Computed values

1. reactant adduct in the vapor-phase protolysis step Hf(CH3O)2(OH)2 + H2O → Hf(CH3O)(OH)3 + CH3OH, in the singlet electronic state: ωB97M-V//ωB97X-D3(BJ) (remark: not checked against measurements) H_rel (298 K, separated reactants as zero) -51.0 kJ/mol
2. reactant complex of the gas-phase insertion TaH3Cp2 + SiH2 → TaH2(SiH3)Cp2, in the singlet electronic state: PBE0-D3(BJ)//ωB97X-D3(BJ) (remark: not checked against measurements) H_rel (298 K, separated reactants as zero) -128.0 kJ/mol
3. pre-reaction complex of the gas-phase protolysis YCl3 + (CH3)2NNH2 → Y(CH3N(CH3)NH)Cl2 + HCl, in the singlet electronic state: PBE0-D3(BJ)//ωB97X-D3(BJ) (remark: not checked against measurements) H_rel (298 K, separated reactants as zero) -172.7 kJ/mol
4. prereaction complex for the ligand exchange IrHF5(g) + SiH4(g) → IrH2F4(g) + SiH3F(g), quartet spin state: r²SCAN-D4//ωB97X-D3(BJ) (remark: not checked against measurements; strong spin-orbit coupling is left out) H_rel (298 K, separated reactants as zero) -1.4 kJ/mol
5. reactant adduct in the vapor-phase protolysis step Ta(CH3O)Cl4 + CH3OH → Ta(CH3O)2Cl3 + HCl, in the singlet electronic state: ωB97M-V//ωB97X-D3(BJ) (remark: not checked against measurements) H_rel (298 K, separated reactants as zero) -97.0 kJ/mol
6. the product complex of the gas-phase abstraction Co(acac)2 + OH → Co(CH3C(O)CHC(CH2)O)(acac) + H2O, quintet; acac: acetylacetonate: r²SCAN-D4//ωB97X-D3(BJ) (remark: not checked against measurements) H_rel (298 K, separated reactants as zero) -137.5 kJ/mol
7. gas-phase ligand-exchange intermediate (reactants RuHCl(CO)3 + BH3, products RuH2(CO)3 + BH2Cl), singlet state, after bond formation but before bond cleavage: PW6B95-D3(BJ)//ωB97X-D3(BJ) (remark: not checked against measurements) H_rel (298 K, separated reactants as zero) -152.3 kJ/mol
8. the product complex of the gas-phase abstraction CoH(PF3)4 + OH → Co(PF3)4 + H2O, doublet: r²SCAN-D4//ωB97X-D3(BJ) (remark: not checked against measurements) H_rel (298 K, separated reactants as zero) -209.7 kJ/mol
9. pre-reaction complex of the gas-phase protolysis RhCl(PF3)2 + HN(CH3)2 → Rh(N(CH3)2)(PF3)2 + HCl, in the singlet electronic state: PW6B95-D3(BJ)//ωB97X-D3(BJ) (remark: not checked against measurements) H_rel (298 K, separated reactants as zero) -160.0 kJ/mol
10. post-reaction complex of the ligand exchange MoF6 + Ga(CH3)3 → Mo(CH3)F5 + Ga(CH3)2F in the gas phase, in the singlet electronic state: PW6B95-D3(BJ)//ωB97X-D3(BJ) (remark: not checked against measurements) H_rel (298 K, separated reactants as zero) -122.7 kJ/mol
11. reactant adduct in the vapor-phase protolysis step RhF6 + CH3OH → Rh(CH3O)F5 + HF, quartet spin state: PW6B95-D3(BJ)//ωB97X-D3(BJ) (remark: not checked against measurements) H_rel (298 K, separated reactants as zero) -131.9 kJ/mol
12. the product complex of the gas-phase protolysis Rh(NH2)F5 + NH3 → Rh(NH2)2F4 + HF, doublet: PW6B95-D3(BJ)//ωB97X-D3(BJ) (remark: not checked against measurements; spin-contaminated) H_rel (298 K, separated reactants as zero) -181.5 kJ/mol
13. post-reactive complex in the gas-phase reaction of AlF3 with HBr to give AlBrF2 and HF, in the singlet electronic state: PBE0-D3(BJ)//ωB97X-D3(BJ) (remark: not checked against measurements) H_rel (298 K, separated reactants as zero) -40.4 kJ/mol
14. the reactant complex of the gas-phase protolysis Ga(CH3)3 + (CH3)3CNH2 → Ga((CH3)3CNH)(CH3)2 + CH4, singlet: ωB97M-V//ωB97X-D3(BJ) (remark: not checked against measurements) H_rel (298 K, separated reactants as zero) -81.2 kJ/mol
15. the reactant complex of the gas-phase ligand exchange SiBr2(CH3)2 + Al(CH3)3 → SiBr(CH3)3 + Al(CH3)2Br, singlet: PBE0-D3(BJ)//ωB97X-D3(BJ) (remark: not checked against measurements) H_rel (298 K, separated reactants as zero) -33.4 kJ/mol
16. the product complex of the gas-phase protolysis Ta((CH3)3CN)(N(CH3)2)3 + HI → Ta((CH3)3CN)(N(CH3)2)2I + HN(CH3)2, singlet: PW6B95-D3(BJ)//ωB97X-D3(BJ) (remark: not checked against measurements) H_rel (298 K, separated reactants as zero) -151.4 kJ/mol
17. the product complex of the gas-phase ligand exchange Co(tmeda)Cl2 + Zn(C2H5)2 → Co(tmeda)(C2H5)Cl + Zn(C2H5)Cl, quartet; tmeda: tetramethylethylenediamine: PBE0-D3(BJ)//ωB97X-D3(BJ) (remark: not checked against measurements) H_rel (298 K, separated reactants as zero) -41.7 kJ/mol
18. product complex of the gas-phase protolysis Ru(C2H5)Cp(CO)2 + HBr → Ru(C2H5)Br(CO)2 + CpH, in the singlet electronic state: PBE0-D3(BJ)//ωB97X-D3(BJ) (remark: not checked against measurements) H_rel (298 K, separated reactants as zero) -8.8 kJ/mol
19. product complex of the gas-phase protolysis TaCp(CO)4 + HBr → TaBr(CO)4 + CpH, in the singlet electronic state: PW6B95-D3(BJ)//ωB97X-D3(BJ) (remark: not checked against measurements) H_rel (298 K, separated reactants as zero) 48.5 kJ/mol
20. reactant complex of the gas-phase protolysis MoO2F2 + CH3CH(CH3)OH → MoO2(CH3CH(CH3)O)F + HF, in the singlet electronic state: r²SCAN-D4//ωB97X-D3(BJ) (remark: not checked against measurements) H_rel (298 K, separated reactants as zero) -67.7 kJ/mol
21. reactant adduct in the vapor-phase protolysis step Nb(CH3)3Cl2 + HCOOH → Nb(HCOO)(CH3)3Cl + HCl, in the singlet electronic state: r²SCAN-D4//ωB97X-D3(BJ) (remark: not checked against measurements) H_rel (298 K, separated reactants as zero) -33.0 kJ/mol
22. reactant complex of the gas-phase reaction Hf(CH3)2Cp2 + Si(OH)3(Si(OH)3) → Hf(Si(OH)3)(CH3)2Cp + Si(OH)3(cyclo[CHCHCHCHCH]), singlet; second reactant: a molecular model of an oxygen vacancy, which is an Si-Si bond; surface modeled: silica: PBE0-D3(BJ)//ωB97X-D3(BJ) (remark: not checked against measurements) H_rel (298 K, separated reactants as zero) -30.2 kJ/mol
23. post-reaction complex of the ligand exchange InF3 + Ga(CH3)3 → In(CH3)F2 + Ga(CH3)2F in the gas phase, in the singlet electronic state: r²SCAN-D4//ωB97X-D3(BJ) (remark: not checked against measurements) H_rel (298 K, separated reactants as zero) -285.0 kJ/mol
24. reactant complex of the gas-phase protolysis Mo((CH3)3CN)2Cl2 + N2H4 → Mo((CH3)3CN)2(NH2NH)Cl + HCl, in the singlet electronic state: ωB97M-V//ωB97X-D3(BJ) (remark: not checked against measurements) H_rel (298 K, separated reactants as zero) -78.9 kJ/mol